According to r2SCAN+rVV10, the reaction Na-O + HF → Na-F + H-O of one molecule with one Na-O bond in a-Na2Si2O5 (at one 2.24 Å bond picked as typical, with the attacked Na bonded to 5 O, and the leaving O to 1 Si and 4 Na at angles of 96°, 99°, 101° and 170° to the bond, before the molecule comes) (remark: a learned potential made the glass) has a q_Bader(attacked Na) of 0.88 e and a Bader charge q(O) of the leaving atom of -1.62 e.